Computed values

Within r²SCAN+rVV10, Fd-3m MgSc2S4(100) on Fd-3m Si(100), fit 2 is found to have a work of separation (WoS) of 1.48 J m-2, a closest atomic contact across the interface of 2.16 Å and an interface dipole of 1.04 eV.